DFT results

(110)-oriented Y16Rh15Cd surface in Fm-3m; DFT-r2SCAN; surface energy 1.31 J/m²
(111)-oriented Na2TlSb surface in Fm-3m; r2SCAN+rVV10; surface energy 0.41 J/m²
Pt6CuSn in Fm-3m; DFT-r2SCAN; bulk modulus 232 GPa
LuIr2 in Fd-3m; DFT-r2SCAN; density 17.88 g/cm³; energy above competing phases 21 meV/atom; cohesive energy 7.07 eV/atom; states at Fermi level 0.55 per eV per atom
MoPt2-type WPt2; DFT-r2SCAN; density 20.95 g/cm³; energy above competing phases -75 meV/atom; cohesive energy 6.79 eV/atom; states at Fermi level 0.55 per eV per atom
Al2Hf5N3 in R-3m; r2SCAN+rVV10; bulk modulus 184 GPa
(10-11)-oriented CaNd5In3 surface in P-62m; DFT-r2SCAN; surface energy 0.98 J/m²
C1b MnPtSn; DFT-r2SCAN; energy of formation -0.55 eV per atom
Cu4TiTe4 in I-42m; r2SCAN+rVV10; energy of formation -0.33 eV per atom
(10-14)-oriented Ti3MoIr2 surface in P-3m1; DFT-r2SCAN; surface energy 3.01 J/m²
ordered Hf0.125Ti0.875O2 in Imm2, non-spin-polarized; r2SCANh; volume 10.6 Å³ per atom
Ti3Te2 in I4/mmm; r2SCAN+rVV10; bulk modulus 50 GPa
(117)-oriented VFe4 surface in Fmmm; DFT-r2SCAN; surface energy 2.70 J/m²
Sc4GaTe in P4/nmm; r2SCAN+rVV10; volume 21.9 Å³ per atom
MnP-type PtSi; DFT-r2SCAN; density 12.29 g/cm³; energy above competing phases -32 meV/atom; cohesive energy 5.85 eV/atom; states at Fermi level 0.23 per eV per atom [experiment: density 12.4 g/cm³ (300 K)]
(011)-oriented VCr2C2 surface in Cmcm; r2SCAN+rVV10; surface energy 2.56 J/m²
Mg3Ag2 in R-3m; DFT-r2SCAN; volume 18.7 Å³ per atom
(110)-oriented Fe3Co4 surface in I4/mmm; DFT-r2SCAN (remark: on (110), nearest to Fe); barrier to splitting gaseous H2 in r2SCAN 0.02 eV
ordered ZnTe0.2Se0.8 in I-4m2, neutral vacant Se site, under selenium-rich conditions; DFT-r2SCAN; defect formation energy 3.84 eV
UMoSi in Pnma, (101) surface; DFT-r2SCAN (remark: on (101), next to Si and U); energy of H2's fragments side by side in r2SCAN -0.65 eV
Fe5Cr(PO4)6 in P1; r2SCAN+U; volume 11.3 Å³ per atom
α-As4S4; r2SCAN+rVV10; shear modulus 7 GPa; Young's modulus 18 GPa
GeRu3O8 in Immm; DFT-r2SCAN; energy of formation -1.32 eV per atom
(110)-oriented K2NiF4-type K2ZnF4 surface; r2SCAN+rVV10; semilocal ionisation energy 7.05 eV; semilocal electron affinity 2.00 eV